Calculated properties

LDA gives Cd1 Cl6 Mn1 Na2 (R3) a net magnetic moment μ of 0.50 μB/atom.

PBEsol gives NaScBi2O6 (R3) (remark: doubtful) a direction-averaged optical dielectric constant of 6.983 and a directionally averaged long-wavelength refractive index of 2.643.

rVV10 gives C<sub>8</sub>H<sub>6</sub>N<sub>2</sub>O<sub>2</sub>S<sub>4</sub> (P-1) an average electron effective mass of 0.92 m_0.

WC gives Ba2 Pb1 Ru1 S6 (P4/mmm) a calculated band gap of 0.00 eV.

PET-OMat-S+D3(BJ) (machine-learned potential) gives CISb (Pmmn) (remark: doubtful: it relaxed to a cell whose proportions differ from the given one's by over 8%; without LO-TO splitting) a highest phonon wavenumber at q = 0 (without LO–TO splitting) of 1086 cm⁻¹.

r2SCAN+D3(BJ) predicts that Bi1 P2 Sb1 Te6 (Cm) ((100) biaxial strain, ε = -4.5%) has an a-axis length of 15.04 Å, a lattice parameter b of 3.920 Å, a c-axis length of 9.952 Å, a crystallographic density D<sub>x</sub> of 6.585 g/cm³, an avg. NN distance r<sub>NN</sub> of 2.736 Å and a smallest first-neighbour distance of tellurium of 2.538 Å.

PET-OMat-S (machine-learned potential) gives Al1 Ga2 N3 (P3m1) ((0001) biaxial strain, ε = -2%) an average volume per atom of 11.0 Å3/atom.

PBEsol+DMFT predicts that CsCrS2O8 (P-3) has a largest long-lived d-shell local moment in the paramagnetic state of 2.942 Bohr magnetons and a maximum instantaneous local moment of a d shell of 3.075 Bohr magnetons.